Q: What does DFT (r2SCAN) give for an I_Cl center (3-fold site) in CsBeCl3 (C2/m, #12) (1 of 18 replaced)?
A: The substitution energy is 1.3 eV.

Q: What does r2SCAN+rVV10 give for a Si_C center in MoMnGaC (P63mc, #186) (1 of 8 replaced) (remark: doubtful: it includes the strain energy of another functional's geometry)?
A: The substitution energy is 2.0 eV.

Task: estimate the MACE-MPA-0+D3(BJ) (machine-learned potential) result for a Zr_Al center in high-temperature hexagonal BaAl2O4 (1 of 12 replaced).
Answer: substitution energy 0.5 eV

Task: estimate the r2SCAN+rVV10 result for a Ga_Cr center in Cu2CrSe4 (P-42m, #111) (1 of 4 replaced).
Answer: substitution energy 1.5 eV

Task: estimate the PET-MAD-S 1.6+D3(BJ) (machine-learned potential) result for Se substituting for As in CoAsS (P213) (1 in 8).
Answer: substitution energy 0.3 eV

Task: estimate the DFT (r2SCAN) result for a Si_In center in ordered In0.5Al1.5NP (Pm, #6) (1 of 4 replaced).
Answer: substitution energy -0.3 eV

Task: estimate the MACE-MPA-0 (machine-learned potential) result for a Nb_Ta center (site 4 of 4) in a sheet of Ta4WSe10 (1 of 8 replaced).
Answer: substitution energy -0.2 eV

Task: estimate the PET-MAD-S 1.6 (machine-learned potential) result for a Mg_Mo center (12-fold site) in Mo3B2 (P4/mbm, #127) (1 of 18 replaced).
Answer: substitution energy 0.4 eV

Task: estimate the DFT (PBEsol) result for a Hg_Al center (next to 6 Al, 1 Co, 1 Cu and 3 Rh) in RhCoCu2Al6 (P3m1, #156) (1 of 18 replaced).
Answer: substitution energy 1.6 eV

Q: What does PET-OMat-S (machine-learned potential) give for Co substituting for Fe in Fe2MnSnN (P4/mmm) (1 in 12)?
A: The substitution energy is 0.0 eV.

Q: What does DFT (PBEsol) give for an In_Pd center (4-fold site) in Y2Pd3RhGe4 (C222, #21) (1 of 9 replaced) (remark: doubtful: it relaxed to a cell whose proportions differ from the given one's by over 8%)?
A: The substitution energy is 1.6 eV.

Q: What does r2SCAN+rVV10 give for a B_C center in simple hexagonal graphite (C) (1 of 36 replaced)?
A: The substitution energy is 1.2 eV.

Q: What does r2SCAN+D4 give for a Se_S center in epsilon-In2S3 (1 of 24 replaced)?
A: The substitution energy is 0.4 eV.

Task: estimate the SG4 result for I substituting for Se (6-fold site) in Sb2SeTe2 (P-1) (1 in 6) (remark: doubtful: it includes the strain energy of another functional's geometry).
Answer: substitution energy 0.7 eV

Q: What does DFT (PBEsol) give for an Au_Pt center (site 1 of 2) in Ti6Pt7Al16 (Fm-3m, #225) (1 of 7 replaced)?
A: The substitution energy is 1.8 eV.

Q: What does DFT (LDA) give for an Ir_Rh center in SrRhZnIn (R3m, #160) (1 of 8 replaced) (remark: doubtful: it includes the strain energy of another functional's geometry)?
A: The substitution energy is 0.4 eV.

Q: What does DFT (PBEsol) give for a F_N center (next to 6 V) in ZrTi2V2N5 (R-3m, #166) (1 of 20 replaced)?
A: The substitution energy is -1.5 eV.

Q: What does DFT (r2SCAN) give for a Pt_Cu center in PdCu2In (P4/mmm, #123) (1 of 16 replaced)?
A: The substitution energy is -0.8 eV.

Q: What does DFT (LDA) give for a P_Te center in Cu2NiZnTe4 (I-42m, #121) (1 of 16 replaced) (remark: doubtful: it includes the strain energy of another functional's geometry)?
A: The substitution energy is 0.5 eV.

Task: estimate the DFT (r2SCAN) result for an In_Pt center (site 2 of 2) in SnPt4S10 (P-1, #2) (1 of 8 replaced) (remark: doubtful: it includes the strain energy of another functional's geometry).
Answer: substitution energy 0.6 eV

Q: What does DFT (PBEsol) give for In substituting for Zn (next to 1 Se and 3 Te) in HgZn3SeTe3 (Amm2) (1 in 12)?
A: The substitution energy is 0.8 eV.

Task: estimate the hybrid DFT (HSE06) result for a Zn_Al center in TiRuRhAl (F-43m, #216) (1 of 8 replaced).
Answer: substitution energy 1.9 eV

Task: estimate the hybrid DFT (HSE06) result for B substituting for C in γ-MoC (P-6m2) (1 in 18).
Answer: substitution energy 0.8 eV

Task: estimate the PET-OMat-S (machine-learned potential) result for a Ga_Pb center (site 1 of 6) in Pb6SSe2Te3 (P3m1, #156) (1 of 18 replaced).
Answer: substitution energy 0.8 eV

Q: What does r2SCAN+SOC give for Si substituting for Ga in Ru2GaB (P21/m) (1 in 8) (remark: doubtful: it includes the strain energy of another functional's geometry)?
A: The substitution energy is -0.4 eV.

Task: estimate the rMS-RPBEl result for Hf substituting for V (13-fold site) in V2P (Pnma) (1 in 16) (remark: doubtful: it includes the strain energy of another functional's geometry).
Answer: substitution energy -0.6 eV

Task: estimate the hybrid DFT (HSE06) result for a Ge_In center in Pd3In (Pm-3m, #221) (1 of 8 replaced).
Answer: substitution energy 0.5 eV

Q: What does HSE06+D3(BJ) give for a Te_Br center (site 3 of 3) in Sc2H2ClBr3 (P3m1, #156) (1 of 12 replaced) (remark: doubtful: it includes the strain energy of another functional's geometry)?
A: The substitution energy is 3.1 eV.

Q: What does DFT (r2SCAN) give for an O_C center (site 1 of 2) in Hf8C4N (R-3m, #166) (1 of 8 replaced) (remark: doubtful)?
A: The substitution energy is -3.3 eV.

Task: estimate the PET-OMat-S+D3(BJ) (machine-learned potential) result for a Sc_Th center in ThSnI6 (P-31c, #163) (1 of 4 replaced).
Answer: substitution energy 1.1 eV

Q: What does SG4 give for an Al_Zn center (next to 12 Zn) in TaZn7 (Fm-3m, #225) (1 of 28 replaced)?
A: The substitution energy is -0.1 eV.

Task: estimate the hybrid DFT (HSE06) result for an Al_Zn center in Cu9Zn2Ge (P4/mmm, #123) (1 of 8 replaced).
Answer: substitution energy -0.5 eV